DFT results

Q: What does GGA-PBEsol give for Rb<sub>3</sub>RhH<sub>6</sub> in Fm-3m?
A: The shear modulus (Hill average) is 15.17 GPa, the Young's modulus (Hill average) is 37.91 GPa, the elastic constant C11 is 51.92 GPa, the elastic constant C12 is 11.82 GPa and the elastic constant C44 is 12.58 GPa.

Q: What does PET-OMAD-S (machine-learned potential) give for SnHgSe<sub>2</sub> in P4/mmm?
A: The shear modulus (Hill average) is 20.03 GPa, the Young's modulus (Hill average) is 54.38 GPa, the elastic constant C11 is 87.78 GPa, the elastic constant C12 is 59.47 GPa, the elastic constant C13 is 42.41 GPa and the elastic constant C33 is 107.3 GPa.

Task: estimate the GGA-PBEsol result for ZnIn<sub>2</sub>SnN<sub>4</sub> in Pm.
Answer: shear modulus (Hill average) 57.39 GPa, Young's modulus (Hill average) 151.1 GPa, Poisson's ratio (Hill average) 0.316, longitudinal speed of sound in a polycrystal 5.634 km/s, transverse speed of sound in a polycrystal 2.920 km/s and elastic Debye temperature 399.2 K

Task: estimate the PET-OMAD-S (machine-learned potential) result for Ag<sub>2</sub>Au<sub>6</sub>GeSb in C2.
Answer: shear modulus (Hill average) 13.62 GPa, Young's modulus (Hill average) 39.40 GPa, Poisson's ratio (Hill average) 0.447, longitudinal speed of sound in a polycrystal 3.080 km/s, transverse speed of sound in a polycrystal 0.956 km/s and elastic Debye temperature 124.3 K